Computed values

* chlorinated monoclinic HfO2(-111), with 2.3 terminal Cl and 6.9 bridging Cl per nm², recoil ejection of HfCl from the surface, kick along the outward normal to the group HfCl as a whole, which has 5 Hf-O and 1 Hf-Cl bonds to the surface and whose Hf lies 2.30 Å below the highest atom, 1.31 nm² cell at 0 K, one trajectory after a recoil of 22.82 eV, the departing fragment being the kicked atoms with any ligands that hung on them, less any that have broken away: r2SCAN molecular dynamics magnetic moment within the departing fragment's atomic spheres (at 13.02 fs) 0.00 μB, magnetic moment within the departing fragment's atomic spheres (at 23.43 fs) 0.00 μB, magnetic moment within the departing fragment's atomic spheres (at 36.77 fs) 0.00 μB, magnetic moment within the departing fragment's atomic spheres (at 51.66 fs) 0.00 μB, magnetic moment within the departing fragment's atomic spheres (at 67.17 fs) 0.00 μB, magnetic moment within the departing fragment's atomic spheres (at 85.72 fs) 0.00 μB